ScAg₅As in No. 123, (001) in-plane biaxial strain of +2%, no out-of-plane cell relaxation; HSE06; density of states within about 0.2 eV of the Fermi level 0.360 states/eV per atom; energy relative to the unstrained cell 7.540 meV/atom; mean in-plane stress, positive in tension 2.938 GPa
Hf₂S₃Te in No. 156; vdW-DF3-opt2; density of states within about 0.2 eV of the Fermi level 0.247 states/eV per atom
Ag₅Cu₃ in No. 107; r²SCAN; density of states within about 0.2 eV of the Fermi level 0.248 states/eV per atom
Ir₃P₂ in No. 115; MS0; density of states within about 0.2 eV of the Fermi level 0.622 states/eV per atom
Ti₅Cu₃ in No. 123; rev-vdW-DF2; density of states within about 0.2 eV of the Fermi level 0.823 states/eV per atom
V₆NO in No. 148; vdW-DF-cx; density of states within about 0.2 eV of the Fermi level 0.846 states/eV per atom
MoNi₅ in No. 189; HSE06; density of states within about 0.2 eV of the Fermi level 0.513 states/eV per atom
Pt4Cd3Al in I4/mmm; r²SCAN; density of states within about 0.2 eV of the Fermi level 0.211 states/eV per atom; shear modulus (Hill average) 59.69 GPa; Young's modulus (Hill average) 160.2 GPa; elastic constant C11 224.4 GPa; elastic constant C12 140.9 GPa; elastic constant C13 138.3 GPa
W₂RuPt₂Si₄ in No. 156; LDA; density of states within about 0.2 eV of the Fermi level 0.423 states/eV per atom
Sr₂Pd₂Al in No. 43, under biaxial strain of +1% in the (001) plane; r²SCAN; density of states within about 0.2 eV of the Fermi level 0.512 states/eV per atom; energy relative to the unstrained cell 1.397 meV/atom; mean in-plane stress, positive in tension 0.950 GPa
Nb₂MnFeIr₂Al₂ in No. 115, under biaxial strain of -0.75% in the (001) plane; MS1; density of states within about 0.2 eV of the Fermi level 0.193 states/eV per atom; spin polarisation near the Fermi level 83.91 %; largest spin moment on one atom 1.347 μB; energy relative to the unstrained cell 1.990 meV/atom; mean in-plane stress, positive in tension -2.839 GPa
Ti₆PtAl₂ in No. 189; TASK; density of states within about 0.2 eV of the Fermi level 0.796 states/eV per atom
iron sesquisulfide in No. 148; BEEF-vdW; density of states within about 0.2 eV of the Fermi level 0.873 states/eV per atom; spin polarisation near the Fermi level -75.30 %; largest spin moment on one atom 1.051 μB
HfZrTiRuN₄ in No. 10, under biaxial strain of +1.5% in the (001) plane; LDA; density of states within about 0.2 eV of the Fermi level 0.726 states/eV per atom
Mn6FeInO2 in Fm-3m; MVS; density of states within about 0.2 eV of the Fermi level 0.628 states/eV per atom; spin polarisation near the Fermi level -30.68 %; largest spin moment on one atom 3.871 μB
Y₂PdMn₃Ga₄ in No. 115; HSE06; density of states within about 0.2 eV of the Fermi level 0.352 states/eV per atom; spin polarisation near the Fermi level 14.12 %; largest spin moment on one atom 4.336 μB